Calculated properties

| crystal | symmetry | case | theory | result |
|---|---|---|---|---|
| Zr$_{2}$NbCo$_{2}$ | Immm | - | HSE06 hybrid DFT | elastic Debye temperature 316.2 K |
| Fe$_{3}$Co$_{2}$ | C2/c | - | DFT (PBEsol) | elastic Debye temperature 642.3 K |
| Mg$_{3}$MnO$_{4}$ | Cmmm | - | DFT (PBEsol) | elastic Debye temperature 762.8 K |
| MgAg2ZrSe4 | I-4 | - | HSE12s | elastic Debye temperature 166.9 K |
| SrSi$_{4}$O$_{9}$ | C2 | - | DFT (PBEsol) | elastic Debye temperature 677.6 K |
| Cd$_{2}$PtO$_{4}$ | Cmmm | on the lattice of Ca2PtO4 | r2SCAN meta-GGA | elastic Debye temperature 327.4 K |
| SnPt2SeS2 | C2/m | - | DFT (PBEsol) | elastic Debye temperature 186.9 K |
| AuLiS | Cmcm | - | DFT (PBEsol) | elastic Debye temperature 143.2 K; hole mass (harmonic mean over directions) 0.687 m_e |
| Zr$_{2}$WAl | P4/mmm | - | DFT (PBEsol) | elastic Debye temperature 329.6 K |
| Mg$_{2}$AgF$_{5}$ | Cmcm | - | DFT (PBEsol) | elastic Debye temperature 364.1 K |
| AgBGeS$_{4}$ | I$\bar{4}$ | - | r2SCAN meta-GGA | elastic Debye temperature 305.0 K |
| Pt$_{5}$Cu$_{3}$ | Cmmm | - | HSE12s | elastic Debye temperature 260.8 K |
| SrCoAl$_{2}$ | P2$_{1}$/m | - | DFT (PBEsol) | elastic Debye temperature 375.8 K |
| Sc$_{5}$Sn$_{4}$ | C2/m | - | r2SCAN meta-GGA | elastic Debye temperature 314.0 K |
| V$_{2}$PdAu | P4/mmm | - | r2SCAN meta-GGA | elastic Debye temperature 385.9 K |
| BiPTe | Pnma | - | DFT (PBEsol) | elastic Debye temperature 182.9 K |